DFT results

Task: estimate the r2SCAN+rVV10 result for the band of the O-C stretch of CH3 bonded to O (2 modes per cell) at the reacting site after the step O-H* + SiPh(OMe)3 → O-SiPh(OMe)2* + MeOH on α-cristobalite SiO2(101) with 4.9 single silanols per nm² (1.6 nm² cell) (remark: the product may have lower forms).
Answer: mean length of the stretching bonds 1.435 Å, Cartesian force constant between the bond's two atoms (along the bond) 19.7 eV/Å² and share of the named motion in the band 61 %